DFT results

According to r2SCAN+D4, a (0001)-oriented surface of Sb<sub>3</sub>Te<sub>4</sub> (R-3m) has an electron work function of 4.33 eV.

According to r²SCAN, the (010) surface of La5Pb4 (Pnma) has an electron work function of 4.10 eV.

According to r²SCAN, a (201)-oriented surface of TaVC (P2<sub>1</sub>/m) has an electron work function of 4.55 eV.

At the r²SCAN level, the (0001) surface of CaNi2Ge (P63/mmc) (no spin) shows an electron work function of 2.20 eV.

According to r2SCAN+rVV10, the (105) surface of Sc3SbTe2 (Immm) has an electron work function of 3.32 eV.

At the r²SCAN level, a (221)-oriented surface of Nb<sub>6</sub>AuSb (Pm-3) shows an electron work function of 3.92 eV.

At the r²SCAN level, a (131)-oriented surface of ScWB<sub>3</sub> (Cmcm) shows an electron work function of 4.18 eV.

At the r²SCAN level, the (001) surface of Ga (Cmce) shows an electron work function of 4.15 eV. In experiments on Ga (Cmce), the work function is 4.32 eV (polycrystal, photoelectric effect).

According to r²SCAN, a (30-2)-oriented surface of Sc<sub>2</sub>Ti<sub>3</sub>Si<sub>4</sub> (P2<sub>1</sub>/c) has an electron work function of 3.87 eV.

At the r²SCAN level, a (10-12)-oriented surface of Zr<sub>2</sub>V<sub>3</sub>Ni (P6<sub>3</sub>/mmc) shows an electron work function of 3.63 eV.

At the r²SCAN level, a (001)-oriented surface of Zr<sub>4</sub>AlC<sub>2</sub> (Cmcm) shows an electron work function of 3.57 eV.

At the r²SCAN level, the (100) surface of Y5Tl2Te2 (Cmce) shows an electron work function of 3.43 eV.